Calculated properties

- quartz (silica) (P3221, no. 154), (Ge(Si)–Cu(i)) defect complex, charge +1, atom: Cu with 2 O at 1.92 Å, part of the defect: r²SCAN ΔSCF (remark: such values missed their lab check, which had only other elements) core-level Cu 2p binding-energy shift (relative to interstitial Cu at charge +1) -0.12 eV, initial-state part of the Cu 2p shift (relative to interstitial Cu at charge +1) -0.09 eV, final-state (screening) part of the Cu 2p shift (relative to interstitial Cu at charge +1) -0.03 eV
- wurtzite GaN (P63mc), Cu on Ga's site, charge -2, atom: Cu with 4 N at 2.03 to 2.08 Å, part of the defect: PBEsol ΔSCF on r²SCAN geometries (remark: such values missed their lab check, which had only other elements) core-level Cu 2p binding-energy shift (relative to interstitial Cu at charge +1) -4.02 eV